First-principles data

DFT (PBEsol) predicts that PbZnSe2 (space group P4/mmm) (remark: without LO-TO splitting) has a highest optical phonon frequency at Γ of 162 1/cm.